Q: What does r2SCAN give for Ca4S3Se (Pm-3m)?
A: The formation energy from the elements is -2.41 eV per atom.

Task: estimate the HSE06 result for YMn2Pb2 (I4/mmm) (remark: not the ground state).
Answer: formation energy from the elements -0.14 eV per atom

Q: What does RPA@r2SCAN give for F6HgPb (R-3) (remark: doubtful: it includes the strain energy of another functional's geometry)?
A: The formation energy from the elements is -1.75 eV per atom.

Task: estimate the PET-OMAD-S (machine-learned potential) result for K2CdBr4 (C2/m).
Answer: formation energy from the elements -1.46 eV per atom

Q: What does PET-OMAD-S (machine-learned potential) give for AgPd4Sr (F-43m)?
A: The formation energy from the elements is -0.29 eV per atom.

Task: estimate the HSE06 result for BaSnTe2 (R-3m).
Answer: formation energy from the elements -1.09 eV per atom

Task: estimate the PBEsol result for GaIn3NSb3 (Pm).
Answer: formation energy from the elements 0.14 eV per atom

Q: What does LDA give for Cu2MgTi (P4/mmm)?
A: The formation energy from the elements is -0.08 eV per atom.

Q: What does r2SCAN+rVV10 give for Pb2GeO4 (P1)?
A: The formation energy from the elements is -1.34 eV per atom.

Task: estimate the optB88-vdW result for AsAu2CuS4 (I-42m) (remark: doubtful: it includes the strain energy of another functional's geometry).
Answer: formation energy from the elements -0.06 eV per atom

Task: estimate the rev-vdW-DF2 result for InZn6Zr2 (P6/mmm) (remark: doubtful: it includes the strain energy of another functional's geometry).
Answer: formation energy from the elements -0.18 eV per atom

Q: What does BEEF-vdW give for Sn2Te5 (C2/m)?
A: The formation energy from the elements is -0.11 eV per atom.

Task: estimate the PBEsol result for Br5IRb2Zr (I4mm).
Answer: formation energy from the elements -1.71 eV per atom

Q: What does HSE06 give for ZrPt3B (Pm-3m)?
A: The formation energy from the elements is -0.57 eV per atom.

Task: estimate the PET-OMat-S (machine-learned potential) result for Mo2PtRu3W2 (Cmm2).
Answer: formation energy from the elements -0.07 eV per atom

Task: estimate the rVV10 result for Al3InNP3 (P3m1).
Answer: formation energy from the elements -0.47 eV per atom

Q: What does r2SCAN give for Cu2InPd (P4/mmm)?
A: The formation energy from the elements is -0.21 eV per atom.

Q: What does r2SCAN+D3(BJ) give for HgZn5S3Se3 (P3m1)?
A: The formation energy from the elements is -0.77 eV per atom.

Task: estimate the WC result for CuGaI4 (I-4) (remark: doubtful: it includes the strain energy of another functional's geometry).
Answer: formation energy from the elements -0.57 eV per atom

Task: estimate the LDA result for As2Ba2Sr (P-3m1).
Answer: formation energy from the elements -1.10 eV per atom

Task: estimate the optB88-vdW result for CsRbInBr5 (Pmmm).
Answer: formation energy from the elements -1.65 eV per atom

Q: What does r2SCAN+D4 give for AuCu2PS4 (I-42m)?
A: The formation energy from the elements is -0.31 eV per atom.

Q: What does SCAN give for S3Se3Sn2Ti (P3m1) (remark: doubtful: it includes the strain energy of another functional's geometry)?
A: The formation energy from the elements is -0.70 eV per atom.

Task: estimate the MACE-MPA-0 (machine-learned potential) result for Nb4W2Mo3 (P-3m1).
Answer: formation energy from the elements -0.08 eV per atom